DFT results

free-standing Hf0.5Zr0.5O2 slab (parent phase: polar orthorhombic Pca21, orientation: (010), cation layers: 6), polar c axis, layer-by-layer Hf/Zr ordering, 2 adsorbed HCl per face per 27 Å² surface unit cell; r²SCAN+rVV10 (remark: not checked against measurements); cation Bader charge averaged over cation layer 1 on both sides (layer 1 = outermost) 2.62 e; cation Bader charge averaged over cation layer 2 on both sides (layer 1 = outermost) 2.67 e; cation Bader charge averaged over cation layer 3 on both sides (layer 1 = outermost) 2.67 e
free-standing HfO2 slab (parent phase: polar orthorhombic Pca21, orientation: (111), cation layers: 3), polar along c, both faces bare; r²SCAN+rVV10 (remark: not checked against measurements); average Bader charge per cation in cation layer 1 from the P+ surface 2.63 e; average Bader charge per cation in cation layer 2 from the P+ surface 2.66 e; average Bader charge per cation in cation layer 3 from the P+ surface 2.64 e
free-standing ZrO2 slab (parent phase: polar orthorhombic Pca21, orientation: (111), cation layers: 5), polar c axis, F⁻ adsorption on the positive face and H⁺ adsorption on the negative face, 1 of each per 46 Å² surface cell; r²SCAN+rVV10 (remark: not checked against measurements); average Bader charge per cation in cation layer 1 from the P+ surface 2.67 e; average Bader charge per cation in cation layer 2 from the P+ surface 2.68 e; average Bader charge per cation in cation layer 3 from the P+ surface 2.68 e; average Bader charge per cation in cation layer 4 from the P+ surface 2.68 e; average Bader charge per cation in cation layer 5 from the P+ surface 2.66 e